Calculated properties

Crystal  Symmetry  System  Theory  Remark  Result  lab value
Au8Ga2Sb  C2/m, no. 12  -  DFT-HSE06  doubtful: it includes the strain energy of another functional's geometry  formation energy -0.04 eV per atom  -
ordered Ga0.2Al0.8P0.4Sb0.6  Imm2, no. 44  Ga_Al× (next to 1 P and 3 Sb), 30-atom simulation cell, with respect to the elemental phases  DFT-PBEsol  -  formation energy 0.09 eV  -
AgCuAl2S4 (100)  I-42m, no. 121  10.6 Å slab  DFT-HSE06  -  computed smallest direct gap 1.934 eV  -
MoAl5  R-3c, no. 167  Li_Mo, 1-in-8 replacement  MACE-MPA-0 (machine-learned potential)  -  substitution energy 1.92 eV  -
Y6MnSn2 (10-10)  P-62m, no. 189  7.0 Å slab  optB88-vdW  doubtful: it includes the strain energy of another functional's geometry  surface energy 1.21 J/m²  -
Nb3VN4 (11-20)  P3m1, no. 156  6.2 Å slab  DFT-HSE06  doubtful: it includes the strain energy of another functional's geometry  surface energy 1.24 J/m²  -
BiAl2BO6  C2, no. 5  -  DFT (LDA)  doubtful  hole mass (harmonic mean over directions) 2.472 m_e  -
Au4Si (001)  C2221, no. 20  3.9 Å slab  DFT-PBEsol  -  work function 4.89 eV  -
Pd2AuIn  P4/mmm  neutral H interstitial, 32-atom cell, from the pure elements  DFT-HSE06  doubtful: it includes the strain energy of another functional's geometry  formation energy 0.22 eV  -
Ta2Nb2CN (11-20)  P3m1, no. 156  6.2 Å slab  DFT-HSE06  doubtful: it includes the strain energy of another functional's geometry  surface energy 3.32 J/m²  -
1T-NbS2  P-3m1, no. 164  C_S, 12.5% C substitution  r²SCAN+rVV10  -  density of states within about 0.4 eV of the Fermi level 0.347 states/eV per atom  -
CoNi3  P-6m2, no. 187  -  HSEsol  doubtful: the cells may be in different spin or electronic states, so their differences needn't come from the stated change  density of states within about 0.2 eV of the Fermi level 0.483 states/eV per atom; spin polarisation near the Fermi level -59.06 %; largest spin moment on one atom 2.119 μB  CoNi3 (Fm-3m): ordered moment 1.9 μB (for Co, neutron diffraction)
Rh5Cu (010)  C2/m, no. 12  5.6 Å slab  HISS  doubtful: it includes the strain energy of another functional's geometry  surface energy 2.42 J/m²  -
RuO2  Pa-3  Rh substituting for Ru, 1 in 8  PET-OMat-S (machine-learned potential)  -  substitution energy 0.46 eV  -
La2Nb2O5S2  I4/mmm, no. 139  -  v2-sregTM  -  density of states within about 0.4 eV of the Fermi level 0.366 states/eV per atom  -
Nb2WSi2 (101)  P4/mbm, no. 127  9.3 Å slab  r²SCAN+SOC  -  surface energy 2.52 J/m²  -
ordered InP0.5As0.25Sb0.25  Amm2, no. 38  -  DFT-r2SCAN  -  lattice constant a 4.326 Å; lattice constant b 8.657 Å; lattice constant c 24.44 Å  -
Pd4Ag2Au  C2  -  EAM (force field)  -  shear modulus (Hill average) 39.91 GPa; Young's modulus (Hill average) 110.7 GPa; highest zone-centre vibration of the computed cell 198.8 cm⁻¹; energy of mixing from Pd4Au3 and Pd4Ag3 in the Immm structure -3.985 meV/atom; Poisson's ratio (Hill average) 0.387; longitudinal speed of sound in a polycrystal 4.113 km/s  -
CrAl  P4/nmm, no. 129  v_Cr×, supercell size: 32 atoms, chemical potential limit: Al-rich  DFT-PBEsol  -  formation energy 2.07 eV  -
TaRuCoAl  F-43m, no. 216  Ga_Al, 1-in-8 replacement  DFT-PBEsol  -  density of states within about 0.4 eV of the Fermi level 0.607 states/eV per atom; spin polarisation near the Fermi level 36.73 %; net spin moment of the cell 7.408 μB; largest spin moment on one atom 0.782 μB  -
WPt9In2  P4/mmm, no. 123  Zn_Pt (site 1 of 4), 11.1% Zn substitution  DFT-r2SCAN  -  lattice constant a 4.039 Å; lattice constant c 11.67 Å; mean distance from the doped site to its 12 nearest neighbours 2.737 Å; change in volume per atom -0.254 %  -
LaRh2P2  Fmmm, no. 69  Te_P (4-fold site), 1-in-12 replacement  DFT-r2SCAN  -  density of states within about 0.4 eV of the Fermi level 0.425 states/eV per atom  -
Rh4Zn3Sb  I4/mmm, no. 139  -  DFT-r2SCAN  -  volume 14.1 Å³ per atom  -
Mg2RuSn  P63/mmc, no. 194  -  MS-B86bl  -  computed band gap 0.00 eV  -